KNa3RuO5 (C2/m) by r2SCAN shifted to the HSE06 gap -> long-wavelength limit of the optical refractive index n_∞ 1.95, electronic dielectric constant 3.81, optical constant n at 589 nm 2.10, long-wavelength birefringence 0.252, birefringence at 589 nm 0.393, E_onset (direct absorption, α = 1/μm) 2.67 eV
TiVIr2 (P4/mmm, No. 123) by r2SCAN -> 3d-projected electron count per Ti site in the occupied bands 2.8, E_F-referenced center of mass of the occupied Ti 3d partial DOS -2.63 eV, 3d-projected electron count per V site in the occupied bands 3.8, E_F-referenced center of mass of the occupied V 3d partial DOS -2.17 eV, 5d-projected electron count per Ir site in the occupied bands 8.0, E_F-referenced center of mass of the occupied Ir 5d partial DOS -3.40 eV